{"formula": "monoclinic PNO2Br6", "sg": "No. 12", "xc": "r²SCAN+D3(BJ)", "atomic volume [Å3/atom]": 25.2}